Computed values

At the PET-OMat-S (machine-learned potential) level, Sr8ZnAg (Cmmm, no. 65) shows a V/N of 44.5 Å^3/atom.

At the DFT-HSE06 level, Nb substituting for Si in orthorhombic MgSiN2 (Pna21) (1 in 8) (remark: doubtful: differences from other cells or methods may come from unequal k-meshes, smearings or other settings) shows a maximum site-projected spin moment of 0.493 μ_B.

According to BEEF-vdW, the Ti4FeRh (101) surface (P4/mmm, no. 123) (t_film = 5.7 Å) (remark: doubtful: it includes the strain energy of another functional's geometry) has a surface energy γ of 2.32 J/m².

According to DFT-PBEsol, the (100) surface of CoPt4Ni4 (I4/mmm) (7.9 Å film) has a net magnetic moment μ of 0.76 μB/atom.

According to r²SCAN+SOC, BiIn3S6 (P21/m) (remark: doubtful: it includes the strain energy of another functional's geometry) has a ΔE_f of -0.64 eV atom⁻¹.

At the DFT-PBEsol level, Nb-site Ru (RuNb) in D022 NbAl3 (1 out of 9) shows a substitution energy E_sub of 0.75 eV.

According to DFT-r2SCAN, a (100)-oriented slab of Ni2Si (with a thickness of about 8 Å) has a work function φ of 4.83 eV.

According to SevenNet-0 (machine-learned potential), Mn2FeCo (I-4m2, no. 119) has a ΔE_f of 0.00 eV atom⁻¹.